Simulation summary

r²SCAN ΔSCF predicts that the nearest metal to an H on metal at interstitial H (charge -1) in amorphous In-Zn-O with In:Zn = 1:5 (remark: not checked against measurements; a learned potential made the glass; most sites probably have a lower form) has a 1σ scatter in ΔEB(Zn 2p) over 8 sites where the atom is Zn of 0.29 eV.

HSE06 ΔSCF on r²SCAN geometries predicts that the nearest metal to an H on metal at an O vacancy holding one H (charge +1) in amorphous In-Zn oxide (In:Zn = 1:2) (remark: not checked against measurements; a learned potential made the glass; some sites include a lasting rearrangement of the glass) has a 1σ scatter in ΔEB(Zn 2p) over 5 sites where the atom is Zn of 0.22 eV.

LAK ΔSCF on r²SCAN geometries gives a metal with a share of the trapped electrons at an O vacancy holding one H (charge -1; with two electrons trapped on metals) in amorphous InGaZnO4 (remark: not checked against measurements; a learned potential made the glass; some sites may ionize in a larger cell; some sites include a lasting rearrangement of the glass; most sites are probably less stable than at charge +1) a 1σ scatter in ΔEB(Zn 2p) over 19 sites where the atom is Zn of 0.36 eV.

r²SCAN ΔSCF gives the nearest metal to an H on metal at an O vacancy holding one H (charge -1; with two electrons trapped on metals) in amorphous In-Ga-Zn-O (In:Ga:Zn = 2:1:3) (remark: not checked against measurements; a learned potential made the glass; some sites may ionize in a larger cell; some sites include a lasting rearrangement of the glass; most sites are probably less stable than at charge +1) a 1σ scatter in ΔEB(Zn 2p) over 5 sites where the atom is Zn of 0.26 eV.